Ho₂ReO₅ in I4/m, #87 was studied in r²SCAN, where its valence-band separation E_v1 − E_v2 equals 0.00 eV.
Within r²SCAN, LaSF in P-6m2 is found to have a F 2p PDOS per atom integrated over occupied states of 5.4 and a barycentre of the filled part of the F 2p band referenced to the valence band edge E_v of -5.12 eV.
Within r²SCAN, WFePt₆ in C2/m, #12 is found to have a density of states at the Fermi level with spin-orbit coupling of 0.64 per eV per atom and a cohesion energy calculated with SO coupling of 5.64 eV per atom.
Rb₄NpSe₅ in I4, #79 was studied in HSE, where its calculated bandgap equals 0.38 eV.
Within r²SCAN, Ca₃Pt₅Zn₆ in Pmmn, #59 is found to have an average Bader charge of Ca of 1.42 e, an average Bader charge of Pt of -1.22 e and an average Bader charge of Zn of 0.31 e.
Pb3Bi2Po2S4 in R-3m was studied in r2SCAN+rVV10, where its electron mass m* in the basal (ab) plane equals 0.11 mₑ and its c-axis electron effective mass equals 0.15 mₑ.
Within r²SCAN, Sc₄SnSe₃ in I4/mmm, #139 is found to have a volume-normalised absorption cross-section of a small spherical particle in water over 400–700 nm of 18 μm²/μm³ and a volume-normalised absorption cross-section of a small spherical particle in water over 700–1350 nm of 12 μm²/μm³.
NiRhPt₆ in P4/mmm, #123 was studied in r²SCAN, where its E_f equals -0.06 eV per atom.